Simulation summary

Crystal, Symmetry, Case, Theory, Remark, Formation energy [eV/atom]
Hg2Li2SrP2, "R-3m, rhombohedral", -, DFT (PBEsol), -, -0.4
ZrPd2PtSi4, Pm, -, TPSS, doubtful: it includes the strain energy of another functional's geometry, -0.5
VPt2SSe5, P3m1, spins ferromagnetic, DFT-LDA, doubtful: it includes the strain energy of another functional's geometry, -0.4
ZrTe2O6, "P-3m1, trigonal", -, rev-vdW-DF2, -, -1.9
HfSnPtTe6, "P3m1, trigonal", -, SCAN+rVV10, doubtful: it includes the strain energy of another functional's geometry, -0.5
Y2Ag2ZrTiS8, "C2/m, monoclinic", -, r2SCAN meta-GGA, -, -1.6
LaO2, "Fm-3m, cubic", -, WC, "doubtful: a missing or small moment may come from starting with too little spin, or none", -2.8
Cu2SnSb, "Amm2, orthorhombic", -, r2SCAN meta-GGA, doubtful: it includes the strain energy of another functional's geometry, 0.1
Sn2Zn2TeSSe2, "P3m1, trigonal", -, optPBE-vdW, -, -0.4
cubic cesium hexaiodotitanate, -, -, DFT (PBEsol), -, -1.4
Zr6AlSi, "P-6m2, hexagonal", -, vdW-DF3-opt2, doubtful: it includes the strain energy of another functional's geometry, -0.3
Sc5RhZn4, "P4/mmm, tetragonal", -, vdW-DF-C09, doubtful: it includes the strain energy of another functional's geometry, -0.5